{"compound": "Pb₄GeSe₃Te₂", "space_group": "No. 160", "method": "DFT-r2SCAN", "remark": "doubtful: the cell's symmetry or starting geometry may have kept it from a lower structure", "computed bandgap energy [eV]": 0.46}
{"compound": "Be₄SO₇", "space_group": "No. 216", "method": "GW (G₀W₀@HSE06)", "computed bandgap energy [eV]": 4.06}
{"compound": "SrCaMo₂O₈", "space_group": "No. 82", "method": "DD-PBE0", "computed bandgap energy [eV]": 6.09}
{"compound": "ordered Mg₀.₅Cd₀.₅S", "space_group": "No. 160", "system": "[0001] axis strained by +1%, remaining dimensions unchanged", "method": "GW (G₀W₀@HSE06)", "computed bandgap energy [eV]": 3.50}